First-principles data

Task: estimate the r2SCAN result for CaAu$_{5}$ in F$\bar{4}$3m, cubic.
Answer: net magnetization 0.0 μ_B/atom